Computed values

PBEsol predicts that KRbRuS2Cl4 (I-4m2) (remark: doubtful) has a hole conductivity effective mass (directional harmonic mean) of 0.909 m0.
HISS predicts that Al3P2As (C222) has a computed Eg (direct) of 2.493 eV.
r2SCAN50 gives hexagonal K3As a computed Eg (direct) of 2.500 eV.
SevenNet-l3i5 (machine-learned potential) predicts that La2AgC3O9F (P-6m2) has a lowest zone-center optical phonon frequency (negative if imaginary) of 56.81 1/cm.
rSCAN gives Mg2Sc2Cu3 (R-3m) a density of states within about 0.2 eV of the Fermi energy of 0.502 states/eV per atom.
r2SCAN gives NiRhMo2 (P4/mmm) a ρ_calc of 10.66 g cm⁻³, a mean nearest-neighbour distance of 2.663 Å, a length of lattice vector a of 3.766 Å, a length of lattice vector c of 3.884 Å and a mean distance between the rhodium site and the 12 closest atoms of 2.691 Å.
optB88-vdW predicts that AuGaTe2 (P1) (remark: doubtful: it includes the strain energy of another functional's geometry) has a ΔHf of -0.13 eV per atom.
HSE06 predicts that Pb4Zn2S3Se3 (P3m1) has a computed energy gap of 1.29 eV.
HSE06 predicts that MnGaSn (I4mm) (+0.5% biaxial strain in the (001) plane) has a computed energy gap of 0.00 eV.
WC gives TlPO4 (I-4) a lowest zone-center optical phonon frequency (negative if imaginary) of 99.40 1/cm.
PBEsol predicts that Mg2YNbO6 (R3) has a ΔHf of -2.99 eV per atom.
DSH gives WCaO4 (I41/a) a computed Eg (direct) of 7.375 eV.
r2SCAN gives Cu3PS4 (Pmn21) (-1.6% biaxial strain in the (001) plane) (remark: without LO-TO splitting) a top zone-centre optical mode of 511 1/cm. In experiments on unstrained Cu3PS4 (Pmn21), the highest zone-centre phonon is 539 cm⁻¹ (298 K, A' mode, IR and Raman).
PBEsol gives AlN a static k value of 8.6. When it is measured, the static permittivity is 8.5 (2H).
HSE06+D3(BJ) gives BiMgSbF12 (P1) ((001) in-plane biaxial strain of +3%, no out-of-plane cell relaxation) a computed energy gap of 5.26 eV.
PBEsol gives PdInSn (P63mc) an elastic stiffness c33 of 95.43 GPa, an elastic stiffness c44 of 30.79 GPa, a direction-averaged ωp of 6.528 eV, a ħω_p,ab of 6.998 eV, a Drude ħω_p (c-axis component) of 5.467 eV and an orientation-averaged ρλ product of 11.80 10⁻¹⁶ Ω m².
HSE06 gives SrLiNaBr4 (Cm) a computed Eg (direct) of 5.430 eV.
LDA gives ZnTiLaGe2 (I-4m2) a magnetic moment of 0.00 Bohr magnetons per atom.
PBEsol predicts that WSnK2O6 (Fm-3m) has a ΔHf of -2.06 eV per atom.
HSE06 gives AlGaIn4P2As4 (P1) a mean atomic volume of 25.5 A^3/atom.
r2SCAN gives LiHTe (P21/m) (remark: doubtful: it relaxed to a cell whose proportions differ from the given one's by over 8%) a mean atomic volume of 20.9 A^3/atom.
r2SCAN predicts that Cd4S3Se (Pmm2) (remark: without LO-TO splitting) has a top zone-centre optical mode of 288 1/cm.
MACE-MPA-0 (machine-learned potential) gives InK3P2 (Ibam) a mean atomic volume of 32.3 A^3/atom.
HSE06 gives NbAlCo4 (F-43m) a ΔHf of 0.28 eV per atom.
PBEsol gives Ga3Pt2PdZr3Li3 (Imm2) (remark: doubtful) a static k value of 25.6.
optB88-vdW predicts that Al2CuCo (Fm-3m) has a mean atomic volume of 12.6 A^3/atom.
PBEsol predicts that Nb4AsP3 (C2) (-0.75% equibiaxial strain in (001)) has a lowest zone-center optical phonon frequency (negative if imaginary) of 146.5 1/cm.
G0W0+BSE predicts that RbC2N2Br (C2/m) has a lowest direct exciton binding energy of 3.121 eV, an E_opt (first bright exciton) of 6.169 eV and a n(589 nm) with excitonic effects of 1.560.
rev-vdW-DF2 gives AlGaMg (I4mm) a computed energy gap of 0.00 eV.
r2SCAN predicts that TiPb2Se2S2 (Fmm2) (with the lattice vectors of Cd2TiSe2S2) has a density of states within about 0.2 eV of the Fermi energy of 0.115 states/eV per atom.
r2SCAN gives LaYV2O8 (I-4m2) (at 12 GPa) a mean atomic volume of 13.2 A^3/atom.
r2SCAN gives RhRu2 (C2/c) (with the lattice vectors of Ru2Ni) a bulk resistivity at room temperature of 7.9 micro-ohm cm.